Q: What does PBEsol give for randomly distributed F_N substitutional defects in tantalum heminitride (P-3m1, #164) (N-site fraction 36%, overall site fraction 12.1/100) (remark: the lattice partly rebuilt itself on relaxing; a cell changed shape, which a film might not allow)?
A: The root-mean-square displacement of atoms from their ideal lattice positions is 0.50 Å and the peak principal strain w.r.t. the perfect crystal of equal volume, any cell, error up to 2 percentage points is 4.0 %.